Zr2Ru4SnGe in No. 123 by HSE06 -> computed energy gap 0.55 eV